According to SevenNet-0 (machine-learned potential), BaTiO$_{3}$ [Pm-3m, no. 221] (keeping the BaPbO$_{3}$ lattice) has an isotropic shear modulus μ (Hill approximation) of 26.95 GPa, a polycrystalline Young's modulus (Hill) of 70.99 GPa, a single-crystal elastic constant C11 of 68.60 GPa, a single-crystal elastic constant C12 of 62.63 GPa and a single-crystal elastic constant C44 of 76.09 GPa. In experiments on unstrained BaTiO3 (P4mm), the shear modulus is 38 GPa (ceramic, 298 K, about 99% dense, ultrasonic) and the Young's modulus is 110 GPa (298 K, poled ceramic).

At the PET-MAD-S 1.6 (machine-learned potential) level, Ge$_{6}$Si$_{5}$C [P3m1, no. 156] shows an isotropic shear modulus μ (Hill approximation) of 52.25 GPa, a polycrystalline Young's modulus (Hill) of 130.3 GPa, a single-crystal elastic constant C11 of 153.2 GPa, a single-crystal elastic constant C12 of 56.82 GPa, a single-crystal elastic constant C13 of 36.67 GPa and a single-crystal elastic constant C33 of 207.5 GPa.

At the SevenNet-l3i5 (machine-learned potential) level, Ba$_{2}$BiPbS$_{6}$ [C2/m, no. 12] shows an isotropic shear modulus μ (Hill approximation) of 8.25 GPa, a polycrystalline Young's modulus (Hill) of 23.41 GPa, a Poisson's ratio from the Hill-averaged bulk and shear moduli of 0.418, an aggregate compressional wave velocity V$_{P}$ of 3.348 km/s, a polycrystalline transverse sound velocity of 1.255 km/s and a Debye temperature (elastic) of 139.7 K.

At the EAM (force field) level, Co$_{2}$NiAg [Pmm2, no. 25] shows an isotropic shear modulus μ (Hill approximation) of 41.66 GPa, a polycrystalline Young's modulus (Hill) of 113.9 GPa, a Poisson's ratio from the Hill-averaged bulk and shear moduli of 0.367, an aggregate compressional wave velocity V$_{P}$ of 4.642 km/s, a polycrystalline transverse sound velocity of 2.128 km/s and a Debye temperature (elastic) of 304.9 K.

According to PET-OMat-S (machine-learned potential), BiAsSe$_{4}$ [Cm, no. 8] has an isotropic shear modulus μ (Hill approximation) of 10.49 GPa, a polycrystalline Young's modulus (Hill) of 28.05 GPa, a Poisson's ratio from the Hill-averaged bulk and shear moduli of 0.337, an aggregate compressional wave velocity V$_{P}$ of 2.657 km/s, a polycrystalline transverse sound velocity of 1.318 km/s and a Debye temperature (elastic) of 145.9 K.

According to MACE-MPA-0 (machine-learned potential), GeSiO$_{4}$ [F-43m, no. 216] has an isotropic shear modulus μ (Hill approximation) of 42.28 GPa, a polycrystalline Young's modulus (Hill) of 114.3 GPa, a single-crystal elastic constant C11 of 158.3 GPa, a single-crystal elastic constant C12 of 113.1 GPa, a single-crystal elastic constant C44 of 64.23 GPa and a Poisson's ratio from the Hill-averaged bulk and shear moduli of 0.351.

According to PET-OMAD-S (machine-learned potential), TaNb$_{2}$WB$_{4}$ [R3m, no. 160] has an isotropic shear modulus μ (Hill approximation) of 152.3 GPa, a polycrystalline Young's modulus (Hill) of 377.1 GPa, a single-crystal elastic constant C11 of 432.7 GPa, a single-crystal elastic constant C12 of 125.4 GPa, a single-crystal elastic constant C13 of 160.0 GPa and a single-crystal elastic constant C33 of 399.3 GPa.

At the PET-MAD-S 1.6 (machine-learned potential) level, MoWS$_{6}$ [P4mm, no. 99] (remark: doubtful: it relaxed to a cell whose proportions differ from the given one's by over 8%) shows an isotropic shear modulus μ (Hill approximation) of 23.75 GPa, a polycrystalline Young's modulus (Hill) of 60.49 GPa, a single-crystal elastic constant C11 of 137.1 GPa, a single-crystal elastic constant C12 of 95.28 GPa, a single-crystal elastic constant C13 of 11.62 GPa and a single-crystal elastic constant C33 of 32.04 GPa.

According to MACE-MPA-0 (machine-learned potential), HfTi2IrSi4 [Pm] has an isotropic shear modulus μ (Hill approximation) of 55.04 GPa and a polycrystalline Young's modulus (Hill) of 145.3 GPa.

According to MACE-MPA-0 (machine-learned potential), AuFeO2 [C2/m] (remark: doubtful) has an isotropic shear modulus μ (Hill approximation) of 51.59 GPa, a polycrystalline Young's modulus (Hill) of 137.0 GPa, a largest normal-mode wavenumber at the simulation cell's Brillouin-zone center of 526.0 1/cm, a Poisson's ratio from the Hill-averaged bulk and shear moduli of 0.328, an aggregate compressional wave velocity V$_{P}$ of 4.703 km/s and a polycrystalline transverse sound velocity of 2.379 km/s.

At the DFT (PBEsol) level, Na$_{2}$Be$_{3}$S$_{4}$ [P-6m2, no. 187] shows an isotropic shear modulus μ (Hill approximation) of 19.11 GPa, a polycrystalline Young's modulus (Hill) of 49.16 GPa, a single-crystal elastic constant C11 of 123.4 GPa, a single-crystal elastic constant C12 of 40.63 GPa and a single-crystal elastic constant C13 of 9.83 GPa.

According to PBE+D3(BJ), InGaTe$_{2}$ [P6$_{3}$mc, no. 186] has an isotropic shear modulus μ (Hill approximation) of 14.83 GPa, a polycrystalline Young's modulus (Hill) of 37.00 GPa, a single-crystal elastic constant C11 of 59.34 GPa, a single-crystal elastic constant C12 of 17.34 GPa, a single-crystal elastic constant C13 of 10.18 GPa and a single-crystal elastic constant C33 of 35.10 GPa.

At the PET-OMat-S (machine-learned potential) level, Pd2In2Bi [P3m1] shows an isotropic shear modulus μ (Hill approximation) of 19.17 GPa, a polycrystalline Young's modulus (Hill) of 53.08 GPa, a single-crystal elastic constant C11 of 103.1 GPa, a single-crystal elastic constant C12 of 66.28 GPa, a single-crystal elastic constant C13 of 64.45 GPa and a single-crystal elastic constant C33 of 93.08 GPa.

According to PET-OMAD-S (machine-learned potential), Sn$_{2}$GeSi$_{3}$N$_{8}$ [Pm, no. 6] has an isotropic shear modulus μ (Hill approximation) of 66.76 GPa, a polycrystalline Young's modulus (Hill) of 176.3 GPa, a Poisson's ratio from the Hill-averaged bulk and shear moduli of 0.321, an empirical Vickers hardness estimate of 10.08 GPa, an aggregate compressional wave velocity V$_{P}$ of 7.290 km/s and a polycrystalline transverse sound velocity of 3.747 km/s.

At the PET-OMat-S (machine-learned potential) level, TiSi$_{2}$C$_{3}$ [I-4m2, no. 119] shows an isotropic shear modulus μ (Hill approximation) of 70.41 GPa, a polycrystalline Young's modulus (Hill) of 187.3 GPa, a single-crystal elastic constant C11 of 380.3 GPa, a single-crystal elastic constant C12 of 39.59 GPa, a single-crystal elastic constant C13 of 125.8 GPa and a single-crystal elastic constant C33 of 312.2 GPa.

According to DFT-LDA, Ga2TeSe [R3m] has an isotropic shear modulus μ (Hill approximation) of 20.08 GPa, a polycrystalline Young's modulus (Hill) of 50.01 GPa, a single-crystal elastic constant C11 of 87.51 GPa, a single-crystal elastic constant C12 of 23.35 GPa and a single-crystal elastic constant C13 of 15.80 GPa.

At the MACE-MPA-0 (machine-learned potential) level, La$_{2}$CoNbS$_{6}$ [P4/mmm, no. 123] shows an isotropic shear modulus μ (Hill approximation) of 24.06 GPa, a polycrystalline Young's modulus (Hill) of 65.99 GPa, a single-crystal elastic constant C11 of 124.9 GPa, a single-crystal elastic constant C12 of 75.69 GPa, a single-crystal elastic constant C13 of 55.76 GPa and a single-crystal elastic constant C33 of 144.9 GPa.

According to PET-OMAD-S+D3(BJ) (machine-learned potential), CuAu-I ordered InGaAs2 [P-4m2] has an isotropic shear modulus μ (Hill approximation) of 28.65 GPa, a polycrystalline Young's modulus (Hill) of 74.66 GPa, a single-crystal elastic constant C11 of 108.9 GPa, a single-crystal elastic constant C12 of 28.56 GPa, a single-crystal elastic constant C13 of 50.99 GPa and a single-crystal elastic constant C33 of 89.95 GPa.

According to SevenNet-l3i5+D3(BJ) (machine-learned potential), Cu$_{2}$In$_{2}$Se$_{3}$S [C2, no. 5] has an isotropic shear modulus μ (Hill approximation) of 17.68 GPa, a polycrystalline Young's modulus (Hill) of 48.61 GPa, a Poisson's ratio from the Hill-averaged bulk and shear moduli of 0.375, an aggregate compressional wave velocity V$_{P}$ of 3.994 km/s, a polycrystalline transverse sound velocity of 1.788 km/s and a Debye temperature (elastic) of 209.7 K.

According to PET-OMat-S+D3(BJ) (machine-learned potential), InGa5Al2As8 [Cm] has an isotropic shear modulus μ (Hill approximation) of 36.50 GPa, a polycrystalline Young's modulus (Hill) of 92.21 GPa, a Poisson's ratio from the Hill-averaged bulk and shear moduli of 0.263, an empirical Vickers hardness estimate of 5.511 GPa, an aggregate compressional wave velocity V$_{P}$ of 4.806 km/s and a polycrystalline transverse sound velocity of 2.724 km/s.

At the PET-OMAD-S (machine-learned potential) level, Ge$_{5}$As$_{3}$ [Pm-3m, no. 221] shows an isotropic shear modulus μ (Hill approximation) of 27.94 GPa and a polycrystalline Young's modulus (Hill) of 74.90 GPa.

At the DFT (PBEsol) level, ScInAl$_{2}$N$_{4}$ [I-4, no. 82] shows an isotropic shear modulus μ (Hill approximation) of 70.53 GPa, a polycrystalline Young's modulus (Hill) of 185.7 GPa, a single-crystal elastic constant C11 of 231.7 GPa, a single-crystal elastic constant C12 of 139.9 GPa and a single-crystal elastic constant C13 of 143.5 GPa.

At the PET-MAD-S 1.6 (machine-learned potential) level, HfMo$_{5}$N$_{6}$ [P-6m2, no. 187] shows an isotropic shear modulus μ (Hill approximation) of 139.6 GPa, a polycrystalline Young's modulus (Hill) of 359.1 GPa, a single-crystal elastic constant C11 of 460.3 GPa, a single-crystal elastic constant C12 of 198.3 GPa, a single-crystal elastic constant C13 of 172.9 GPa and a single-crystal elastic constant C33 of 512.9 GPa.

At the PET-OMat-S (machine-learned potential) level, Hf$_{6}$CoNi$_{3}$Si$_{6}$ [Cm, no. 8] shows an isotropic shear modulus μ (Hill approximation) of 84.57 GPa, a polycrystalline Young's modulus (Hill) of 216.9 GPa, a Poisson's ratio from the Hill-averaged bulk and shear moduli of 0.282, an aggregate compressional wave velocity V$_{P}$ of 5.271 km/s, a polycrystalline transverse sound velocity of 2.902 km/s and a Debye temperature (elastic) of 388.4 K.